Computed values

rev-vdW-DF2 run on bare wurtzite ZnO(10-10), ordered monolayer of the carboxylic acid C3H6O2 (R-COOH → RCOO* + H*, R = ethyl, H* on a surface anion), 3.98 molecules per nm², 2 per cell finished: mean number of surface anchoring bonds = 1.5 per molecule, average length of the bonds between the molecule's oxygen and surface zinc = 1.98 Å
rev-vdW-DF2 run on unmodified MgO (100) surface, ordered monolayer of the thiol C6H6S (R-SH → RS* + H*, R = phenyl, H* on a surface anion), 3.79 molecules per nm², 2 per cell (remark: protons moved, so the layer isn't quite the equation's product) finished: mean number of surface anchoring bonds = 1 per molecule, average length of the bonds between the molecule's sulfur and surface magnesium = 2.71 Å
rev-vdW-DF2 run on bare Ti(0001) substrate, ordered monolayer of the amine C6H7N (R-NH2 → RNH2*, R = phenyl), 3.37 molecules per nm², 1 per cell (remark: r2SCAN+rVV10's magnetism here may be an artefact; a ring has leant over, and binds through its carbons; without spin, though the layer may be magnetic) finished: mean number of surface anchoring bonds = 18 per molecule, average length of the bonds between the molecule's carbon and surface titanium = 2.39 Å
rev-vdW-DF2 run on clean monoclinic ZrO₂(001), ordered monolayer of C6H6O (R-OH → RO* + H*, R = phenyl, H* on a surface anion), 2.48 molecules per nm², 2 per cell finished: mean number of surface anchoring bonds = 2 per molecule, average length of the bonds between the molecule's oxygen and surface zirconium = 2.21 Å
rev-vdW-DF2 run on unmodified AlN (101̄0) surface, ordered monolayer of the sulfonic acid C6H6O3S (R-SO3H → RSO3* + H*, R = phenyl, H* on a surface anion), 3.24 molecules per nm², 1 per cell finished: mean number of surface anchoring bonds = 2 per molecule, average length of the bonds between the molecule's oxygen and surface aluminum = 1.88 Å
rev-vdW-DF2 run on bare Pd(111) substrate, ordered monolayer of the thiol C6H6S (R-SH → RS* + ½ H2, R = phenyl), 3.81 molecules per nm², 2 per cell (remark: r2SCAN+rVV10's magnetism here may be an artefact) finished: mean number of surface anchoring bonds = 3 per molecule, average length of the bonds between the molecule's sulfur and surface palladium = 2.43 Å
rev-vdW-DF2 run on bare Mo(110) substrate, ordered monolayer of the thiol C6H6S (R-SH → RS* + ½ H2, R = phenyl), 4.09 molecules per nm², 2 per cell (remark: a ring has leant over, and binds through its carbons) finished: mean number of surface anchoring bonds = 5.5 per molecule, average length of the bonds between the molecule's carbon and surface molybdenum = 2.42 Å
rev-vdW-DF2 run on bare rutile TiO2(110), ordered monolayer of the sulfonic acid C6H6O3S (R-SO3H → RSO3* + H*, R = phenyl, H* on a surface anion), 3.49 molecules per nm², 2 per cell (remark: sensitive to the slab's thickness) finished: mean number of surface anchoring bonds = 1.5 per molecule, average length of the bonds between the molecule's oxygen and surface titanium = 2.05 Å
rev-vdW-DF2 run on bare Cu(100) substrate, ordered monolayer of the carboxylic acid C7HF5O2 (R-COOH → RCOO* + ½ H2, R = pentafluorophenyl), 2.63 molecules per nm², 1 per cell finished: mean number of surface anchoring bonds = 3 per molecule, average length of the bonds between the molecule's oxygen and surface copper = 2.08 Å
rev-vdW-DF2 run on bare rutile SnO2(110), ordered monolayer of the phosphonic acid C6H7O3P (R-PO(OH)2 → RPO3H* + H*, R = phenyl, H* on a surface anion), 4.66 molecules per nm², 2 per cell (remark: sensitive to the slab's thickness; not every molecule is bonded to the surface; protons moved, so the layer isn't quite the equation's product) finished: mean number of surface anchoring bonds = 1 per molecule, average length of the bonds between the molecule's oxygen and surface tin = 2.15 Å
rev-vdW-DF2 run on bare β-Mo2N(001), ordered monolayer of the carboxylic acid C7H6O2 (R-COOH → RCOO* + ½ H2, R = phenyl), 3.69 molecules per nm², 2 per cell (remark: r2SCAN+rVV10's magnetism here may be an artefact) finished: mean number of surface anchoring bonds = 2 per molecule, average length of the bonds between the molecule's oxygen and surface molybdenum = 2.10 Å
rev-vdW-DF2 run on bare W(110) substrate, ordered monolayer of the thiol C8H18S (R-SH → RS* + ½ H2, R = octyl), 3.54 molecules per nm², 1 per cell finished: mean number of surface anchoring bonds = 3 per molecule